{"formula": "Hf2Si2CGe3", "sg": "Amm2, orthorhombic", "xc": "PBE", "formation energy [eV/atom]": 0.23}
{"formula": "AgCuCl2", "sg": "R-3m", "xc": "PET-OMat-S (machine-learned potential)", "remark": "without LO-TO splitting", "maximum zone-center phonon frequency (no LO-TO splitting) [cm-1]": 198}
{"formula": "NbW2CN2", "sg": "P-6m2", "xc": "LDA", "density of electronic states g(E) within roughly 0.2 eV on either side of the Fermi level [states/eV per atom]": 0.286}
{"formula": "AlSb", "xc": "RPBE+D3", "Hill shear modulus [GPa]": 29.86, "Young's modulus E in the Hill approximation [GPa]": 75.39, "elastic stiffness coefficient c11 [GPa]": 79.97, "elastic stiffness coefficient c12 [GPa]": 39.34, "elastic stiffness coefficient c44 [GPa]": 38.66, "observed": "shear modulus 32.5 GPa (isotropic average), Young's modulus 83 GPa (polycrystal, 298 K), C11 89.39 GPa (sphalerite, 300 K, ultrasonic wave propagation), C12 44.3 GPa (300 K), C44 41.55 GPa (sphalerite, 300 K, ultrasonic wave propagation)"}
{"formula": "In3BN4", "sg": "P3m1, trigonal", "xc": "PBE0", "computed E_gap [eV]": 1.94}
{"formula": "Ge6SSe3Te2", "sg": "C2/m, monoclinic", "xc": "LDA", "remark": "doubtful: it includes the strain energy of another functional's geometry", "formation energy [eV/atom]": -0.17}
{"formula": "Mg2GeSiO6", "sg": "R3, rhombohedral", "case": "-1.2% biaxial strain in the (0001) plane", "xc": "MACE-MPA-0+D3(BJ) (machine-learned potential)", "strain energy [meV per atom]": 4.141, "mean biaxial stress (tension positive) [GPa]": -5.995}
{"formula": "Ni2TiVO6", "sg": "R3, rhombohedral", "xc": "PBE+U", "formation energy [eV/atom]": -2.28}
{"formula": "Cu2GaScO4", "sg": "P-3m1, trigonal", "xc": "vdW-DF-cx", "electron effective mass [m₀]": 0.45}
{"formula": "Cd2Cl3Br", "sg": "P3m1", "xc": "PBE+D3(BJ)", "m_h* (harmonic average over directions) [m₀]": 1.079, "Hill shear modulus [GPa]": 9.49, "Young's modulus E in the Hill approximation [GPa]": 24.56, "elastic stiffness coefficient c11 [GPa]": 52.67, "elastic stiffness coefficient c12 [GPa]": 20.79}
{"formula": "CaMnO2", "sg": "C2/m", "case": "-2.4% biaxial strain in the (001) plane", "xc": "PBE+U", "magnetic moment per atom [μB per atom]": 0.00}
{"formula": "In2Al2AsSb3", "sg": "Pmm2, orthorhombic", "case": "+1.6% biaxial strain in the (100) plane", "xc": "r2SCAN", "remark": "doubtful", "electron effective mass [m₀]": 0.05}